DFT results

At the RPBE on r²SCAN+rVV10 geometries level, one Mo atom on defect-free freestanding single-layer 1H-MoS₂ (remark: not checked against measurements; the saddle is unconfirmed; assumes that the spin changes freely; a lower state that displaces an atom of the sheet isn't counted) shows a permeation barrier across the sheet, referenced to the lowest-energy site of 2.82 eV.
According to rev-vdW-DF2 on r²SCAN+rVV10 geometries, Sc/1T-ZrS₂ monolayer with one upper-face S monovacancy (one Sc atom, no substrate) (remark: not checked against measurements; may not be converged) has a permeation barrier across the sheet, referenced to the lowest-energy site of 1.92 eV.
According to RPBE on r²SCAN+rVV10 geometries, one tungsten atom on free-standing monolayer 1H-WSe₂ with oxygen in place of one selenium of the upper face (remark: not checked against measurements; the top is a crossing of two electronic states; assumes that the spin changes freely; a lower state that displaces an atom of the sheet isn't counted) has a permeation barrier across the sheet, referenced to the lowest-energy site of 2.21 eV.
At the HSE06+rVV10 on r²SCAN+rVV10 geometries level, one Ir atom on a perfect, vacancy-free 1T-PtS₂ ML sheet (freestanding) (remark: not checked against measurements) shows a permeation barrier across the sheet, referenced to the lowest-energy site of 3.49 eV.
At the r²SCAN+rVV10 level, one Ru atom on defect-free freestanding single-layer 1H-MoTe₂ (remark: not checked against measurements) shows a permeation barrier across the sheet, referenced to the lowest-energy site of 2.34 eV.
According to RPBE on r²SCAN+rVV10 geometries, one Mn atom on free-standing monolayer 1H-MoTe2 with one Mo vacancy (remark: not checked against measurements; leaving the opening costs more) has a permeation barrier across the sheet, referenced to the lowest-energy site of 4.98 eV.
At the HSE06+rVV10 on r²SCAN+rVV10 geometries level, one Mo atom on free-standing pristine monolayer 1H-WSe2, at 4% biaxial tension (remark: not checked against measurements; may not be converged; assumes that the spin changes freely) shows a permeation barrier across the sheet, referenced to the lowest-energy site of 3.21 eV.
According to HSE06+rVV10 on r²SCAN+rVV10 geometries, Mo/1T-SnS₂ monolayer with one upper-face S monovacancy (one Mo atom, no substrate) (remark: not checked against measurements; the highest hop lies on one face, not in the crossing) has a permeation barrier across the sheet, referenced to the lowest-energy site of 2.36 eV.
At the RPBE on r²SCAN+rVV10 geometries level, one Ta atom on a substrate-free GaS single layer with an isolated S vacancy in the uppermost S plane (remark: not checked against measurements; the top is a crossing of two electronic states; assumes that the spin changes freely) shows a permeation barrier across the sheet, referenced to the lowest-energy site of 3.78 eV.
According to rev-vdW-DF2 on r²SCAN+rVV10 geometries, one Ta atom on defect-free freestanding single-layer 1H-MoS₂ (remark: not checked against measurements; a lower state that displaces an atom of the sheet isn't counted) has a permeation barrier across the sheet, referenced to the lowest-energy site of 2.11 eV.
According to r²SCAN+rVV10, one Ir adatom on free-standing monolayer 1H-MoS₂ with a 21.8° pentagon-heptagon tilt boundary containing S-S bonds (remark: not checked against measurements; the path didn't fully converge; assumes that the spin changes freely; leaving the opening costs more) has a permeation barrier across the sheet, referenced to the lowest-energy site of 2.05 eV.
According to RPBE on r²SCAN+rVV10 geometries, Y/1T-SnS₂ monolayer with one upper-face S monovacancy (one Y atom, no substrate) (remark: not checked against measurements) has a permeation barrier across the sheet, referenced to the lowest-energy site of 2.11 eV.
At the rev-vdW-DF2 on r²SCAN+rVV10 geometries level, Zn/1T-SnS₂ monolayer with one upper-face S monovacancy (one Zn atom, no substrate) (remark: not checked against measurements; may not be converged; a lower state that displaces an atom of the sheet isn't counted) shows a permeation barrier across the sheet, referenced to the lowest-energy site of 1.80 eV.
According to r²SCAN+rVV10, one Ta atom on a perfect, vacancy-free 1T-TiS₂ ML sheet (freestanding) (remark: not checked against measurements; a lower state that displaces an atom of the sheet isn't counted) has a permeation barrier across the sheet, referenced to the lowest-energy site of 1.81 eV.
At the rev-vdW-DF2 on r²SCAN+rVV10 geometries level, Re single atom on pristine GaS monolayer, free-standing (remark: not checked against measurements; may not be converged; the highest hop lies on one face, not in the crossing) shows a permeation barrier across the sheet, referenced to the lowest-energy site of 4.08 eV.
At the HSE06+rVV10 on r²SCAN+rVV10 geometries level, one Ru atom on free-standing pristine monolayer GaS (remark: not checked against measurements; the highest hop lies on one face, not in the crossing) shows a permeation barrier across the sheet, referenced to the lowest-energy site of 3.50 eV.
According to rev-vdW-DF2 on r²SCAN+rVV10 geometries, individual In atom on a free-standing 1H-MoS₂ membrane with a single-atom Mo vacancy (remark: not checked against measurements; leaving the opening costs more) has a permeation barrier across the sheet, referenced to the lowest-energy site of 1.18 eV.
At the RPBE on r²SCAN+rVV10 geometries level, Cd adatom on free-standing graphene with a divacancy (remark: not checked against measurements) shows a permeation barrier across the sheet, referenced to the lowest-energy site of 1.40 eV.
At the r²SCAN+rVV10 level, one Co atom on free-standing graphene with a divacancy whose 4 rim atoms each carry one H (remark: not checked against measurements; assumes that the spin changes freely) shows a permeation barrier across the sheet, referenced to the lowest-energy site of 1.26 eV.
According to HSE06+rVV10 on r²SCAN+rVV10 geometries, Nb/1T-PtS₂ monolayer with one upper-face S monovacancy (one Nb atom, no substrate) (remark: not checked against measurements; assumes that the spin changes freely; a lower state that displaces an atom of the sheet isn't counted) has a permeation barrier across the sheet, referenced to the lowest-energy site of 1.78 eV.
At the RPBE on r²SCAN+rVV10 geometries level, individual Bi atom on a free-standing 1H-MoTe₂ membrane with a single-atom Mo vacancy (remark: not checked against measurements; leaving the opening costs more) shows a permeation barrier across the sheet, referenced to the lowest-energy site of 2.11 eV.
At the rev-vdW-DF2 on r²SCAN+rVV10 geometries level, one Ti atom on free-standing pristine monolayer 1H-MoSe2 (remark: not checked against measurements; assumes that the spin changes freely; a lower state that displaces an atom of the sheet isn't counted) shows a permeation barrier across the sheet, referenced to the lowest-energy site of 1.21 eV.
At the RPBE on r²SCAN+rVV10 geometries level, one Ti atom adsorbed on 6% biaxially tensile-strained free-standing pristine monolayer 1H-MoS₂ (remark: not checked against measurements; may not be converged; the highest hop lies on one face, not in the crossing) shows a permeation barrier across the sheet, referenced to the lowest-energy site of 1.50 eV.
At the RPBE on r²SCAN+rVV10 geometries level, Co single atom on pristine GaS monolayer, free-standing (remark: not checked against measurements) shows a permeation barrier across the sheet, referenced to the lowest-energy site of 1.87 eV.